Simulation summary

Cd2OS in I-42d by r²SCAN => r2SCAN Boltzmann-transport lattice thermal conductivity κl along the best-conducting direction at 300 K 5.33 W/(m·K)
rhombohedral AlCdAsSe in R3m by r2SCAN+rVV10 => r2SCAN Boltzmann-transport lattice thermal conductivity κl along the best-conducting direction at 300 K 12.53 W/(m·K)
MgBe2Se3 in Cmc21, temperature: 300 by r²SCAN => r2SCAN Boltzmann-transport lattice thermal conductivity κl along the best-conducting direction at 300 K 20.79 W/(m·K), mean κ_lat at 300 K with no phonon–isotope scattering (r2SCAN phonon BTE) 22.13 W/(m·K), four-phonon (4ph) share of scattering among the phonons responsible for heat transport at 300 K from the Peierls–Boltzmann equation in r2SCAN 6.5 %, phonon mean free path at 50% cumulative lattice thermal conductivity at 300 K (BTE, r2SCAN) 178.1 nm, lattice thermal conductivity along the a axis at 300 K from the Boltzmann transport equation with r2SCAN 18.35 W/(m·K), κL along b at 300 K (r2SCAN, phonon BTE) 20.79 W/(m·K)
Mg2CdTe3 in Imm2, temperature: 300 by r2SCAN+rVV10 => r2SCAN Boltzmann-transport lattice thermal conductivity κl along the best-conducting direction at 300 K 6.23 W/(m·K), mean κ_lat at 300 K with no phonon–isotope scattering (r2SCAN phonon BTE) 5.56 W/(m·K), four-phonon (4ph) share of scattering among the phonons responsible for heat transport at 300 K from the Peierls–Boltzmann equation in r2SCAN 18.9 %, phonon mean free path at 50% cumulative lattice thermal conductivity at 300 K (BTE, r2SCAN) 141.3 nm, lattice thermal conductivity along the a axis at 300 K from the Boltzmann transport equation with r2SCAN 6.23 W/(m·K), κL along b at 300 K (r2SCAN, phonon BTE) 4.92 W/(m·K)
monoclinic SbO2F in Cc by r²SCAN => r2SCAN Boltzmann-transport lattice thermal conductivity κl along the best-conducting direction at 300 K 18.31 W/(m·K)
trigonal La2O2Se in P-3m1, temperature: 300 by r²SCAN => r2SCAN Boltzmann-transport lattice thermal conductivity κl along the best-conducting direction at 300 K 10.62 W/(m·K), mean κ_lat at 300 K with no phonon–isotope scattering (r2SCAN phonon BTE) 10.08 W/(m·K), four-phonon (4ph) share of scattering among the phonons responsible for heat transport at 300 K from the Peierls–Boltzmann equation in r2SCAN 4.9 %, phonon mean free path at 50% cumulative lattice thermal conductivity at 300 K (BTE, r2SCAN) 41.7 nm, lattice thermal conductivity along the a axis at 300 K from the Boltzmann transport equation with r2SCAN 10.62 W/(m·K), κL along b at 300 K (r2SCAN, phonon BTE) 10.62 W/(m·K)
chalcopyrite ZnGeSb2 by r2SCAN+rVV10 => r2SCAN Boltzmann-transport lattice thermal conductivity κl along the best-conducting direction at 300 K 16.99 W/(m·K)
orthorhombic GeSeS in I2_12_12_1, temperature: 300 by r²SCAN => r2SCAN Boltzmann-transport lattice thermal conductivity κl along the best-conducting direction at 300 K 5.74 W/(m·K), mean κ_lat at 300 K with no phonon–isotope scattering (r2SCAN phonon BTE) 4.74 W/(m·K), four-phonon (4ph) share of scattering among the phonons responsible for heat transport at 300 K from the Peierls–Boltzmann equation in r2SCAN 16.5 %, phonon mean free path at 50% cumulative lattice thermal conductivity at 300 K (BTE, r2SCAN) 33.2 nm, lattice thermal conductivity along the a axis at 300 K from the Boltzmann transport equation with r2SCAN 3.99 W/(m·K), κL along b at 300 K (r2SCAN, phonon BTE) 4.05 W/(m·K)
K2SiAs2 in Ibam by r²SCAN => r2SCAN Boltzmann-transport lattice thermal conductivity κl along the best-conducting direction at 300 K 2.80 W/(m·K)
orthorhombic InMg2AgSe4 in Pmn2_1, temperature: 300 by r²SCAN => r2SCAN Boltzmann-transport lattice thermal conductivity κl along the best-conducting direction at 300 K 2.19 W/(m·K), mean κ_lat at 300 K with no phonon–isotope scattering (r2SCAN phonon BTE) 2.01 W/(m·K), four-phonon (4ph) share of scattering among the phonons responsible for heat transport at 300 K from the Peierls–Boltzmann equation in r2SCAN 22.5 %, phonon mean free path at 50% cumulative lattice thermal conductivity at 300 K (BTE, r2SCAN) 76.0 nm, lattice thermal conductivity along the a axis at 300 K from the Boltzmann transport equation with r2SCAN 2.01 W/(m·K), κL along b at 300 K (r2SCAN, phonon BTE) 1.75 W/(m·K)
monoclinic TmOF in P2_1/c by r²SCAN => r2SCAN Boltzmann-transport lattice thermal conductivity κl along the best-conducting direction at 300 K 10.21 W/(m·K)
monoclinic CuY5Te4 in C2/m, temperature: 300 by r2SCAN+rVV10 (remark: without scattering by electrons; metallic, and in good metals electrons carry most of the heat; the lattice part leaves out scattering by electrons, so may be too high) => r2SCAN Boltzmann-transport lattice thermal conductivity κl along the best-conducting direction at 300 K 8.94 W/(m·K), mean κ_lat at 300 K with no phonon–isotope scattering (r2SCAN phonon BTE) 7.90 W/(m·K), lattice thermal conductivity along the a axis at 300 K from the Boltzmann transport equation with r2SCAN 8.31 W/(m·K), κL along b at 300 K (r2SCAN, phonon BTE) 8.53 W/(m·K), lattice thermal conductivity along [001] at 300 K obtained by solving the BTE with r2SCAN force constants 8.05 W/(m·K)